Simulation summary

At the PBE level, rhombohedral ScBiAl$_2$O$_6$ (R3, no. 146) (+1.6% [0001] uniaxial strain) shows an atomic volume of 10.9 Å³ per atom.

According to PBEsol, monoclinic Sn$_3$GeO$_8$ (C2/m, no. 12) ((001)-plane biaxial strain: +2%) has an atomic volume of 11.6 Å³ per atom.